Calculated properties

TM run on Ni12AlSi3 (P4/mmm) finished: near-Fermi-level density of states (DOS, window half-width ≈ 0.4 eV) = 0.756 states/eV per atom
PBEsol run on tetragonal Hg4SnS2Te3 (No. 107) finished: ΔEf = -0.09 eV/atom
rVV10 run on orthorhombic C5H5BrClN (No. 29), at 1.5 GPa finished: calculated energy band gap = 2.58 eV
r2SCAN run on monoclinic Ga2AlIn2P4As (No. 8), [100] axis strained uniaxially by -2.4% finished: mh* (harmonic average over directions) = 0.328 m₀, strain energy per atom = 5.433 meV atom⁻¹, uniaxial stress (tension positive) = -3.135 GPa
TASK run on SrCoCuZn (R3m) finished: magnetic moment = 0.36 μB per atom
PBEsol run on cubic CoCr3 (No. 223) finished: ΔEf = 0.04 eV/atom
r2SCAN+D3(BJ) run on rhombohedral Zn3Pb2Se3Te2 (No. 160), at 1 GPa finished: calculated energy band gap = 0.70 eV
rVV10 run on Ti5Se6Te4 (P-3m1) finished: frequency of the lowest Γ-point optical mode (negative values denote imaginary frequencies) = 14.47 cm⁻¹
rVV10 run on monoclinic Pt2SnNbS8 (No. 10) (remark: without LO-TO splitting) finished: top zone-centre optical mode = 323 cm⁻¹
HSE06 run on Mg2HgZnTe4 (Pm) finished: calculated energy band gap = 1.46 eV
rMS-RPBEl run on monoclinic Sc3Te4 (No. 12) finished: near-Fermi-level density of states (DOS, window half-width ≈ 0.2 eV) = 0.489 states/eV per atom
PBEsol run on tetragonal CrZr4CN4 (No. 107) (remark: doubtful) finished: near-Fermi-level density of states (DOS, window half-width ≈ 0.2 eV) = 0.307 states/eV per atom, maximum spin magnetic moment on a single atom = 2.753 μB
SevenNet-0 (machine-learned potential) run on cubic CuNaKRbF6 (No. 216) finished: ΔEf = -2.29 eV/atom
r2SCAN run on rhombohedral Sn4Ge5Si5 (No. 160), -1% (0001) biaxial strain finished: a = 4.101 Å, lattice parameter c = 71.31 Å, crystal density = 4.693 g/cm³, ⟨dNN⟩ = 2.484 Å, shortest bond length from Ge to its first coordination sphere = 2.396 Å, longest Ge bond length in the first coordination shell = 2.645 Å
r2SCAN run on monoclinic PbMg2O4 (No. 12) finished: ΔEf = -2.08 eV/atom
r2SCAN+D3(BJ) run on C4H8N3O4As (P1) (remark: doubtful) finished: electron effective mass m* = 4.89 m₀
r2SCAN+rVV10 run on trigonal MoSnPtS6 (No. 156) finished: crystal density = 5.549 g/cm³, ⟨dNN⟩ = 2.457 Å, a = 3.497 Å, lattice parameter c = 17.01 Å, average distance from the S site to its 3 nearest neighbors = 2.458 Å
HSE06 run on trigonal Al2FeTi4O (No. 164) (remark: doubtful: it includes the strain energy of another functional's geometry) finished: ΔEf = -0.70 eV/atom
HSE06 run on Ag3Cu5 (Cm), on the lattice of Ag3Al5 finished: near-Fermi-level density of states (DOS, window half-width ≈ 0.2 eV) = 0.247 states/eV per atom
r2SCAN+D3(BJ) run on CuBiSb (I4mm), on the lattice of CuInSb finished: ⟨dNN⟩ = 2.807 Å, average distance from the Bi site to its 13 nearest neighbors = 3.243 Å
PET-OMat-S (machine-learned potential) run on orthorhombic InRbTe (No. 63) finished: volume = 41.1 Å^3/atom
MACE-MPA-0 (machine-learned potential) run on rhombohedral LaLuAsBi (No. 160) (remark: without LO-TO splitting) finished: top zone-centre optical mode = 151 cm⁻¹
LDA run on CS2 (Cmce), +4.5% biaxial strain in the (010) plane (remark: doubtful: it relaxed to a cell whose proportions differ from the given one's by over 8%) finished: mean in-plane stress σ∥ (positive = tensile) = 0.488 GPa
PBEsol run on wolframite-type scandium orthotantalate, +2.4% [010] uniaxial strain, lateral dimensions fixed (remark: doubtful) finished: electron effective mass m* = 3.62 m₀